Calculated properties

* bare Cu(111), tricarbonyl(trimethylenemethane)ruthenium adsorbed on a full inhibitor layer of butyltrihydroxysilane (bound by Si(nBu)(OH)3 → SiC4H11O3* + ½ H2; 5.4 per nm²), less one molecule per cell,, 1.48 nm² cell, gas at 10 Pa: transition-state theory on r²SCAN+rVV10 (remark: not checked against measurements; the reference layer relaxed to a lower form; with estimated vibrations) log10(θ) at adsorption-desorption equilibrium for the intact molecule, 250 °C, reactions ignored -10.4
* clean TiN(100), MoCl5 adsorbed on a full inhibitor layer of imidazole (bound by imidazole → C3H3N2* + ½ H2; 3.9 per nm²), less one molecule per cell,, cell footprint 1.78 nm², gas pressure set to 10 Pa: transition-state theory on optB88-vdW//r²SCAN+rVV10 (remark: not checked against measurements; the inhibitors move aside, over an unknown barrier; with estimated vibrations) log10(θ) at adsorption-desorption equilibrium for the intact molecule, 400 °C, reactions ignored 0.0
* amorphous HfO2 with 6.7 OH per nm², acetone adsorbed, 1.19 nm² cell, gas at 10 Pa: transition-state theory on ωB97M-V//r²SCAN+rVV10 (remark: not checked against measurements; one patch of a glass that a learned potential made) log10(θ) at adsorption-desorption equilibrium for the intact molecule, 250 °C, reactions ignored -3.1
* amorphous SiO2 with 4.1 OH per nm², (cyclopentadienyl)tris(dimethylamido)hafnium adsorbed on a full inhibitor layer of (dimethylamino)dimethyl(octyl)silane (bound by SiMe2(nOct)(NMe2) + H* → SiC10H23* + C2H7N; 2.8 per nm²), less one molecule per cell,, 1.45 nm² cell, gas at 10 Pa: transition-state theory on HSE06-D3(BJ)//r²SCAN+rVV10 (remark: not checked against measurements; a better pose may have been missed; one patch of a glass that a learned potential made; the reference layer relaxed to a lower form; the slab has a lower form; with estimated vibrations) log10(θ) at adsorption-desorption equilibrium for the intact molecule, 250 °C, reactions ignored -7.5
* bare W(110), tricarbonyl(trimethylenemethane)ruthenium adsorbed on a full inhibitor layer of butanethiol (bound by BuSH → C4H9S* + ½ H2; 6.1 per nm²), 1.48 nm² cell, gas at 10 Pa: transition-state theory on r²SCAN+rVV10 (remark: not checked against measurements; with estimated vibrations) log10(θ) at adsorption-desorption equilibrium for the intact molecule, 250 °C, reactions ignored -11.3
* amorphous Al$_{2}$O$_{3}$ with 7.2 OH/nm², WOCl4 adsorbed on a full inhibitor layer of aniline (bound by aniline + OH* → C6H6N* + H2O; 4.5 per nm²), less one molecule per cell,, cell footprint 1.11 nm², gas pressure set to 10 Pa: transition-state theory on rev-vdW-DF2//r²SCAN+rVV10 (remark: not checked against measurements; one patch of a glass that a learned potential made; the slab has a lower form; with estimated vibrations) log10(θ) at adsorption-desorption equilibrium for the intact molecule, 400 °C, reactions ignored -9.5
* bare Ru(0001) slab, tetrakis(dimethylamido)hafnium adsorbed on a full inhibitor layer of 1-octanethiol (bound by OctSH → C8H17S* + ½ H2; 5.7 per nm²), cell footprint 1.57 nm², gas pressure set to 10 Pa: transition-state theory on r²SCAN+rVV10 (remark: not checked against measurements; with estimated vibrations) log10(θ) at adsorption-desorption equilibrium for the intact molecule, 250 °C, reactions ignored -11.3
* β-Si3N4(0001) with 6.0 OH and 6.0 NH per nm², carrying the product of O-H* + Ru(cymene)(chd) → O-Ru(cymene)(chd·H)*, H2 adsorbed, cell footprint 1.50 nm², gas pressure set to 10 Pa: transition-state theory on ωB97M-V//r²SCAN+rVV10 (remark: not checked against measurements; the slab has a lower form) log10(θ) at adsorption-desorption equilibrium for the intact molecule, 250 °C, reactions ignored -7.8